Computed values

(100)-oriented freestanding β-Ga2O3 (C2/m) film 6 cation layers thick, indexed on a 12.2 × 3.0 × 5.8 Å cell, 2×1 cell, bare, doped with 1 Sc for Ga per 35 Å² cell, dopants in the second cation layer by r2SCAN+rVV10 (remark: not checked against measurements) → solution energy (taking up bixbyite Sc2O3 and giving off β-Ga2O3) 0.276 eV per Sc, change in E_vac(dopant side) − E_vac(far side) due to doping -0.17 eV
freestanding (101)-oriented tetragonal Hf0.5Zr0.5O2 (P42/nmc) thin film with a thickness of 6 cation layers, indexed on a 3.6 × 3.6 × 5.2 Å cell, Hf and Zr in alternate planes, bare, doped with 2 Sc for Hf and 1 O vacancy per 45 Å² cell, dopants in the middle layers by r2SCAN+rVV10 (remark: not checked against measurements; the doped film is only metastable; includes a rearrangement of a face) → E_sol(Sc), bixbyite Sc2O3 consumed, monoclinic HfO2 released 0.381 eV per Sc, absolute change on doping in the vacuum-level difference between the two faces 0.35 eV
unsupported 7-cation-layer slab model of the (0001) surface of α-Al2O3 (corundum, R-3c), indexed on a 4.8 × 4.8 × 13.0 Å cell, 2×2 cell, bare, doped with 1 Sc for Al per 78 Å² cell, dopants in the outermost cation layer by r2SCAN+rVV10 (remark: not checked against measurements) → solution energy (taking up bixbyite Sc2O3 and giving off corundum) 0.438 eV per Sc, change in E_vac(dopant side) − E_vac(far side) due to doping -0.92 eV